- Lu–Lu pair (neutral atoms, isolated), lowest potential curve found, separated-atom asymptote set to zero: scalar-relativistic MP2 (remark: not checked against measurements) interatomic potential at 2.4 Å 0.002 eV, interatomic potential at 2.6 Å -0.865 eV
- amorphous 5:1:3 indium-gallium-zinc oxide, O atom (neighbours Ga at 1.88 Å (which has 3 O), In at 2.05 Å (5 O), In at 2.18 Å (6 O); 2.96 Å from the defect) at an O vacancy (charge 0; the missing O was bonded to 1 In, 1 Ga and 1 Zn; nearest metals Ga at 1.4 Å, Zn at 1.6 Å, In at 2.1 Å, Zn at 3.3 Å and Zn at 3.4 Å): r2SCAN (remark: not checked against measurements; a learned potential made the glass; with the core hole its sign may differ) O 1s binding energy shift in the initial-state approximation, relative to the O mean in the pristine film -0.18 eV, defect-induced initial-state shift in the O 1s binding energy of the same atom -0.20 eV
- ZnO (zinc(II) oxide), Au substituting for Zn, N↑ − N↓ equivalent to 1 μB at q = 0 and 0 μB at q = -1: DD-r2SCAN (remark: such values missed their lab check) emission FWHM at 0 K for hole capture in charge state -1 0.35 eV
- polar orthorhombic (Pca21) Hf0.5Zr0.5O2 with Ba on 6.25% of the cation sites and W on 6.25% of the cation sites, stress-free, one quasi-random Hf14Zr14Ba2W2O64 cell, single domain, axis 1 the long one and 3 along the polarization as counted from fluorite: r2SCAN+rVV10 (remark: not checked against measurements; uncertain, as one strain is very soft) piezoelectric charge constant d33 -4.1 pm/V, piezoelectric charge constant d31 -11.1 pm/V, piezoelectric charge constant d32 -1.8 pm/V, piezoelectric charge constant d15 -7.1 pm/V, piezoelectric charge constant d24 11.0 pm/V